Q: What does Meep, on r²SCAN+rVV10 give for Cd1 Ga2 Sb4 Sn1 (No. 82)?
A: The WGP extinction ratio at 365 nm is 48.3 dB and the transmittance of the wire-grid polariser at a wavelength of 365 nm is 60 %.